Simulation summary

With r2SCAN, we obtain for Cu5PdS4 (space group Pmmn) an imaginary dielectric function ε2 (interband only) at 0.5 eV of 38, an imaginary dielectric function ε2 (interband only) at 0.75 eV of 25, an imaginary dielectric function ε2 (interband only) at 1 eV of 20, an imaginary dielectric function ε2 (interband only) at 1.25 eV of 18, an imaginary dielectric function ε2 (interband only) at 1.5 eV of 8.7 and an imaginary dielectric function ε2 (interband only) at 2 eV of 4.2.
Calculations on ZnGe13Si17P (space group P1) with r2SCAN yield a plasma frequency ωp of 1.92 eV, a √⟨v_F²⟩ of 4.52 ×10⁵ m/s, a resistivity–mean free path product (ρλ) of 64.4 ×10⁻¹⁶ Ω m², a smallest principal plasma frequency of 1.60 eV, a largest principal value of ωp of 2.17 eV and a resistivity scaling figure of merit ρλ for the best axis of 52.1 ×10⁻¹⁶ Ω m².
With r2SCAN, we obtain for Ni4Pd15Au (space group P4/mmm) a ΔEf of 0.0 eV/atom.
Calculations on Tl2PbSnF6 (space group P1) with r2SCAN yield a 2p orbital population per F atom (occupied states) of 5.6 and an occupied F 2p band center relative to the valence band maximum of -3.81 eV.
Calculations on SrNiCr2O8 (space group R-3) with r2SCAN+U yield a B/G of 1.72, a compressional wave velocity of 5.10 km/s, a vt of 2.92 km/s, a mean sound speed of 3.24 km/s, a Debye temperature TD of 418 K and a minimum lattice thermal conductivity κ_min of 1.1 W/(m K).
With r2SCAN, we obtain for Gd2RhAl3 (space group P63/mmc) a Vzz(Gd) of 6.29 ×10²¹ V/m², an asymmetry parameter η of the Gd EFG tensor of 0.10, an absolute value of eQV_zz/h at the gadolinium nucleus of 193 MHz, a position of the highest-frequency peak in the gadolinium NQR spectrum of 96.7 MHz, a Vzz(Rh) of 3.39 ×10²¹ V/m² and an asymmetry parameter η of the Rh EFG tensor of 0.04.
Calculations on CeY2Pb7 (space group Cmmm) with r2SCAN yield a ρλ figure of merit along the worst transport axis of 28.1 ×10⁻¹⁶ Ω m² and a transport spin polarization Pt of -8 %.
Calculations on AgPtTe4 (space group P2/m) with r2SCAN+rVV10 yield an average partial charge on silver by Bader partitioning of 0.11 e, an average partial charge on platinum by Bader partitioning of -0.45 e and an average partial charge on tellurium by Bader partitioning of 0.08 e.
Calculations on ScAm2TaO6 (space group P21/c) with r2SCAN yield an average partial charge on scandium by Bader partitioning of 2.05 e, an average partial charge on americium by Bader partitioning of 1.66 e, an average partial charge on tantalum by Bader partitioning of 2.87 e and an average partial charge on oxygen by Bader partitioning of -1.37 e.
Calculations on In4Sb2S9 (space group P-3c1) with r2SCAN yield an electron effective mass in the ab plane of 0.72 m₀ and an electron effective mass along [001] of 0.70 m₀.
Calculations on Sm3AlC (space group Pm-3m) with r2SCAN yield a volume per atom of 25 Å³ per atom.
With r2SCAN, we obtain for ordered MoAs0.5P0.5 (space group Imm2) a DOS at the Fermi level of 0.64 per eV per atom.
Calculations on Sr2FeSbO6 (space group I4/m) with HSE06 yield a maximum absolute site-projected moment within Fe spheres of 4.05 Bohr magnetons.
With r2SCAN, we obtain for MgNiB4 (space group Pbam) a Vzz(Mg) of 0.38 ×10²¹ V/m², an asymmetry parameter η of the Mg EFG tensor of 0.69, an absolute value of eQV_zz/h at the magnesium nucleus of 1.85 MHz, a position of the highest-frequency peak in the magnesium NQR spectrum of 0.515 MHz, a Vzz(Ni) of 4.88 ×10²¹ V/m² and an asymmetry parameter η of the Ni EFG tensor of 0.53.
Calculations on LaPaN2Se (space group I4mm) with r2SCAN yield a ΔEf of -2.0 eV/atom.
Calculations on FeHBr4 (space group Cc) with r2SCAN+U+rVV10 yield an average partial charge on iron by Bader partitioning of 1.40 e, an average partial charge on hydrogen by Bader partitioning of 0.29 e and an average partial charge on bromine by Bader partitioning of -0.42 e.
Calculations on CuInSeS (space group Cc) with r2SCAN yield an absolute value of eQV_zz/h at the indium nucleus of 11.5 MHz, a position of the highest-frequency peak in the indium NQR spectrum of 1.90 MHz, a Vzz(Se) of -16.5 ×10²¹ V/m², an asymmetry parameter η of the Se EFG tensor of 0.38, a Vzz(S) of -5.97 ×10²¹ V/m² and an asymmetry parameter η of the S EFG tensor of 0.75.
Calculations on V4Co5Sb5 (space group I-4) with r2SCAN shifted to the HSE06 gap yield a no(589 nm) of 6.42 and a refractive index at 589 nm for light polarized along c of 6.91.
With r2SCAN+rVV10, we obtain for BaYb2Se4 (space group Pnma) a 5p orbital population per Ba atom (occupied states) of 6.0, an occupied Ba 5p band centre relative to EF of -12.24 eV, a 5d orbital population per Yb atom (occupied states) of 1.9, a 4f orbital population per Yb atom (occupied states) of 13.3, an occupied Yb 4f band centre relative to EF of -1.46 eV and a 4p orbital population per Se atom (occupied states) of 4.8.
With r2SCAN, we obtain for V2CrIr9 (space group P4/mmm) a volume per atom of 14 Å³ per atom.
Calculations on K2Y2NpS6 (space group C2/m) with r2SCAN+rVV10 yield a net magnetic moment μ of 0.0 μ_B/atom.
With r2SCAN, we obtain for Nb2VRu (space group P4/mmm) a DOS at the Fermi level of 0.56 per eV per atom.
With r2SCAN, we obtain for Pt2Ge3 (space group Pnma) a total DOS at the Fermi energy calculated with SOC of 0.22 per eV per atom.
With r2SCAN, we obtain for ScHfAl6 (space group P4/mmm) (remark: metallic, and in good metals electrons carry most of the heat) a B/G of 1.37, a compressional wave velocity of 6.57 km/s, a vt of 4.00 km/s, a mean sound speed of 4.42 km/s, a Debye temperature TD of 513 K and a minimum lattice thermal conductivity κ_min of 1.2 W/(m K).
With r2SCAN, we obtain for GdMo2SbO9 (space group C2/c) a Vzz(Sb) of -39.9 ×10²¹ V/m², an asymmetry parameter η of the Sb EFG tensor of 0.04, an absolute value of eQV_zz/h at the antimony nucleus of 524 MHz and a position of the highest-frequency peak in the antimony NQR spectrum of 157 MHz.
Calculations on SrFePuN3 (space group P21/m) with r2SCAN yield a Fe–N nearest-neighbor distance of 1.89 Å, a Pu–N nearest-neighbor distance of 2.24 Å and a Sr–N nearest-neighbor distance of 2.66 Å.
Calculations on BaAg2Pa2S7 (space group I4/mmm) with r2SCAN+rVV10 yield a Pa–S nearest-neighbor distance of 2.53 Å, an Ag–S nearest-neighbor distance of 2.65 Å and a Ba–S nearest-neighbor distance of 3.48 Å.
Calculations on GeS (space group P4/m) with r2SCAN+rVV10 yield an average partial charge on germanium by Bader partitioning of 0.84 e and an average partial charge on sulfur by Bader partitioning of -0.84 e.
Calculations on ScAuGa (space group Pnma) with r2SCAN yield an absolute value of eQV_zz/h at the gallium nucleus of 34.1 MHz and a position of the highest-frequency peak in the gallium NQR spectrum of 17.1 MHz.
With r2SCAN, we obtain for Zr4RhCu3 (space group R-3m) a plasma frequency ωp of 3.38 eV, a √⟨v_F²⟩ of 3.00 ×10⁵ m/s, a resistivity–mean free path product (ρλ) of 14.9 ×10⁻¹⁶ Ω m², a smallest principal plasma frequency of 3.04 eV, a largest principal value of ωp of 3.53 eV and a resistivity scaling figure of merit ρλ for the best axis of 14.6 ×10⁻¹⁶ Ω m².
With r2SCAN+rVV10, we obtain for Np-237 Moessbauer spectrometry of NaCuNpCl6 (space group P-31c) a Np isomer shift δ (vs. NpAl2) of -3 mm/s.
Calculations on Rb2Pd3S4 (space group Fddd) with r2SCAN yield a calculated band gap Eg of 1.5 eV.